DFT (LDA) run on trigonal HfZrSeTe3 (space group P3m1), 1/1 superlattice finished: density of states within about 0.4 eV of the Fermi level = 0.307 states/eV per atom